DFT results

r2SCAN meta-GGA predicts that an O atom (neighbours Ga at 1.80 Å (which has 4 O), Ga at 1.92 Å (4 O), In at 2.21 Å (6 O); 3.4 Å from the defect) at an O vacancy holding one H (charge +1; as H on metal; the missing O was bonded to 1 In and 2 Ga; nearest metals Ga at 1.6 Å, In at 2.5 Å, Ga at 2.8 Å, Ga at 2.8 Å and In at 3.2 Å) in amorphous oxide with a metal composition of In:Ga:Zn = 2:3:1 (remark: not checked against measurements; a learned potential made the glass; includes a lasting rearrangement of the glass; without the cell's charged background, about 0.2 eV higher per unit of positive charge; with the core hole its sign may differ) has an initial-state O 1s binding-energy shift (relative to its element's mean in the defect-free film) of -0.06 eV and an initial-state O 1s binding-energy shift (relative to the same atom without the defect) of 0.46 eV.